compound	space group	system	method	remark	result
Rh2Al5	P6_3/mmc, no. 194	substitutional Ni on the Rh site (Ni_Rh) (9-fold site), 1/8 substitution	DFT (PBEsol)	-	N(E) within ~0.4 eV of E_F 0.201 states/eV per atom
CuTe	-	substitutional P on the Te site (P_Te) in a sheet, 12.5% P doping	DFT (PBE)	-	N(E) within ~0.4 eV of E_F 0.412 states/eV per atom
RuB2	Pmmn	neutral B interstitial, 24-atom cell	LAK	-	N(E) within ~0.4 eV of E_F 0.250 states/eV per atom
Hf6NiSb2	P31m, no. 157	substitutional Ge on the Sb site (Ge_Sb), 1/6 substitution	DFT (PBEsol)	-	N(E) within ~0.4 eV of E_F 0.671 states/eV per atom
AgSnSe2	R-3m, no. 166	substitutional Pb on the Sn site (Pb_Sn), 14.3% Pb doping	DFT (PBE)	-	N(E) within ~0.4 eV of E_F 0.289 states/eV per atom
MoSi4C5	P3m1, no. 156	substitutional Sb on the Si site (Sb_Si) (site 4 of 4), 1/16 substitution	WC	-	N(E) within ~0.4 eV of E_F 0.230 states/eV per atom
HfTaAlC	P-3m1, no. 164	-	DFT (PBE)	-	N(E) within ~0.4 eV of E_F 0.327 states/eV per atom
1T-TiS2	P-3m1	neutral Ti vacancy, under +1.5% of biaxial strain in the (0001) plane, 27-atom cell	GFN1-xTB (tight binding)	-	N(E) within ~0.4 eV of E_F 0.571 states/eV per atom
NbMoSe4	-	substitutional Ga on the Nb site (Ga_Nb) in a sheet, 25% Ga doping	DFT-LDA	-	N(E) within ~0.4 eV of E_F 0.480 states/eV per atom
HfNbO4	P-4m2	neutral Hf-on-Nb antisite, 24-atom cell	DFT (PBE)	doubtful	N(E) within ~0.4 eV of E_F 0.432 states/eV per atom
Cs2BaHfS4	P-3m1	-	DFT (PBE)	-	N(E) within ~0.4 eV of E_F 0.769 states/eV per atom
GaAlNAs	P3m1, no. 156	neutral As vacancy (V_As) (next to 3 Al and 1 Ga), 32 atoms per supercell	DFT (PBE)	-	N(E) within ~0.4 eV of E_F 0.136 states/eV per atom
LiHg2Bi	Fm-3m, no. 225	-	PBE+D3	-	N(E) within ~0.4 eV of E_F 0.306 states/eV per atom
NbMoSSe3	P3m1	neutral Se vacancy (site 1 of 3), 24-atom cell	optB88-vdW	-	N(E) within ~0.4 eV of E_F 0.298 states/eV per atom
ThCr2Si2-type BaRh2As2	-	substitutional P on the As site (P_As), 1/10 substitution	DFT (PBEsol)	-	N(E) within ~0.4 eV of E_F 0.640 states/eV per atom
Cu3RhCo2Al6	Cmmm, no. 65	-	DFT-LDA	-	N(E) within ~0.4 eV of E_F 0.463 states/eV per atom
ordered Ge0.125Si0.875	R3, no. 146	-	rSCAN	-	N(E) within ~0.4 eV of E_F 0.077 states/eV per atom
SrCuP	P6_3/mmc, no. 194	neutral P vacancy (V_P), 24 atoms per supercell	DFT (r2SCAN)	-	N(E) within ~0.4 eV of E_F 0.227 states/eV per atom
RbAu4In2	I4/mcm, no. 140	-	DFT (r2SCAN)	doubtful	N(E) within ~0.4 eV of E_F 0.313 states/eV per atom
BaSrAl7Ge	P4mm, no. 99	neutral Al vacancy (V_Al) (site 4 of 5), 30 atoms per supercell	DFT (PBE)	-	N(E) within ~0.4 eV of E_F 0.364 states/eV per atom
WAl5	P6_322, no. 182	-	DFT (PBE)	-	N(E) within ~0.4 eV of E_F 0.178 states/eV per atom
Ti4Ru5Ni	P4/mmm, no. 123	substitutional Fe on the Ru site (Fe_Ru) (next to 4 Ni, 6 Ru and 4 Ti), 10% Fe doping	DFT (PBE)	-	N(E) within ~0.4 eV of E_F 0.684 states/eV per atom; spin polarization near E_F -25.34 %; total magnetic moment per cell 4.552 μ_B; largest single-site spin moment (m_max) 2.416 μ_B
Ni3IrSi4	Pm, no. 6	substitutional Ga on the Si site (Ga_Si) (site 4 of 4), 1/16 substitution	DFT (r2SCAN)	-	N(E) within ~0.4 eV of E_F 0.265 states/eV per atom
CoSi2	R-3m, no. 166	at a (111) biaxial strain of -2.25%	revPBE	-	N(E) within ~0.4 eV of E_F 0.349 states/eV per atom